SnTe2 [P-3m1] by BEEF-vdW (remark: without LO-TO splitting) -> top zone-centre optical mode 132 cm-1
Ta2Si [I4/mcm], (110)-plane biaxial strain: -1.2% by PET-OMAD-S (machine-learned potential) (remark: without LO-TO splitting) -> top zone-centre optical mode 429 cm-1
Mg3ZnSeTe3 [Cm] by PET-OMAD-S (machine-learned potential) (remark: without LO-TO splitting) -> top zone-centre optical mode 285 cm-1
ordered Ti0.2Zr0.8 [R-3m] by HSE06 hybrid DFT (remark: without LO-TO splitting) -> top zone-centre optical mode 177 cm-1
PbHg2ZnTe4 [Pmm2] by MACE-MPA-0 (machine-learned potential) (remark: without LO-TO splitting) -> top zone-centre optical mode 162 cm-1
ordered Ta0.5Nb1.5Ni [Amm2], under biaxial strain of -2.4% in the (100) plane, other dimensions fixed by r2SCAN meta-GGA (remark: without LO-TO splitting) -> top zone-centre optical mode 278 cm-1
In3Sn2 [P-3m1] by SOGGA11 (remark: without LO-TO splitting) -> top zone-centre optical mode 120 cm-1
NiAs-type PtSn [P63/mmc], -1.5% biaxial strain in the (0001) plane by HSE06 hybrid DFT (remark: without LO-TO splitting) -> top zone-centre optical mode 189 cm-1